[r²SCAN+rVV10] PbLiRbS2 (C2/m): electron band mass = 0.39 m0